* clean (110)-oriented RuAl surface, surface Ru atom (bonded to H, 6 Al and 4 Ru; level with the adsorbate-free surface's top heavy atom) beside reacted SiMe3(NHSiMe3) (split into C5H16NSi2 (on Ru) and CH3 (on Ru)), θ = 1.00 nm⁻²: RPBE ΔSCF on r²SCAN+rVV10 geometries (remark: its lab check passed, but had no case like this; other products may be lower) Ru 3d5/2 CLS relative to the substrate component -0.16 eV